Simulation summary

Crystal; Space group; Case; Method; Remark; Energy of formation [eV/atom]
Hf2CoP; P2_1/m; -; PBEsol; doubtful: it includes the strain energy of another functional's geometry; -0.99
ordered WSSe0.75Te0.25; Pm; -; rev-vdW-DF2; -; -0.68
LaPt2GeSi; P4/nmm; -; MACE-MPA-0 (machine-learned potential); -; -1.05
Hf2CN; P-6m2; -; PBE; doubtful: it includes the strain energy of another functional's geometry; -1.33
ordered TaGe0.25Si1.75; Imm2; -; MS2; doubtful: it includes the strain energy of another functional's geometry; -0.27
PdAuSn8; C222; -; PBE; doubtful: it includes the strain energy of another functional's geometry; -0.15
NbWRe; Cmme; (2+2) SL; PBEsol; -; -0.06
Li2Ag3Au3; P-6m2; 1 + 1 superlattice; PBEsol; -; -0.26
Pb3CdSe4; C2/m; -; r2SCAN; -; -0.66
NbMo3; P4/mmm; -; PBE+SOC; doubtful: it includes the strain energy of another functional's geometry; -0.07
Mn2Pt3Ni3; Pmmm; -; PBEsol; -; -0.24
Ge2NbSiC2Sn2; P3m1; 1 + 1 superlattice; WC; doubtful: it includes the strain energy of another functional's geometry; 0.56